Calculated properties

formula, space group, functional, result
LaZn2Sn2, "Cmcm, no. 63", r2SCAN meta-GGA, bulk resistivity times mean free path along the axis where the product is largest 62.5 ×10⁻¹⁶ Ω m²
Ba4Au, "Cm, no. 8", r2SCAN meta-GGA, bulk resistivity times mean free path along the axis where the product is largest 71.3 ×10⁻¹⁶ Ω m²; spin polarisation of the current 44 %